Simulation summary

TaOsSb(110) slab in F-43m, no. 216, 13.1 Å film; r²SCAN+SOC (remark: doubtful); WF: 4.26 eV
Cu5Sn(100) slab in Cmmm, no. 65, 7.6 Å film; r²SCAN+SOC; WF: 4.45 eV